TaWMoP3 (tantalum tungsten molybdenum phosphide) [Amm2]; r2SCAN (remark: doubtful: it includes the strain energy of another functional's geometry); energy of formation: -0.70 eV per atom
Sn3P4 (tin phosphide) [P63/m]; LDA; energy of formation: 0.29 eV per atom
PtPdSi2 [P21/m]; SCAN (remark: doubtful: it includes the strain energy of another functional's geometry); energy of formation: -0.72 eV per atom
CrRhGe [Ima2]; PBE; energy of formation: -0.24 eV per atom
In2GaAl2P5 (indium gallium aluminum phosphide) [Cm]; MACE-MPA-0 (machine-learned potential); energy of formation: -0.41 eV per atom
LiNiP2 (lithium nickel phosphide) [P21/c]; PBE; energy of formation: -0.50 eV per atom
In2GaYTe6 (indium gallium yttrium telluride) [P-6m2]; PBEsol; energy of formation: -0.28 eV per atom
InAl3AsSb3 [Cm]; SCAN (remark: doubtful: it includes the strain energy of another functional's geometry); energy of formation: -0.26 eV per atom
paraelectric hexagonal yttrium manganite; PBE; energy of formation: -2.66 eV per atom
KCoZrF7 (potassium cobalt zirconium fluoride) [Cmcm]; PBE+U; energy of formation: -3.40 eV per atom
Hf2RhGa [Pmmm]; PBE (remark: doubtful: it includes the strain energy of another functional's geometry); energy of formation: -0.55 eV per atom
intermetallic Mn3CoNi4 [Cmmm]; PBE (remark: doubtful); energy of formation: 0.00 eV per atom
intermetallic AgCu5Sn2 [Pm]; SevenNet-0 (machine-learned potential); energy of formation: 0.02 eV per atom
wurtzite aluminum antimonide; PBE (remark: doubtful: it includes the strain energy of another functional's geometry); energy of formation: -0.17 eV per atom [experiment: AlSb (F-43m): formation enthalpy -50.2 kJ/mol, or -0.26 eV/atom]
intermetallic Ir2Ag3Cu11 [P3m1]; vdW-DF (remark: doubtful: it includes the strain energy of another functional's geometry); energy of formation: 0.23 eV per atom
In3As2Sb [I-4m2]; PBE; energy of formation: -0.18 eV per atom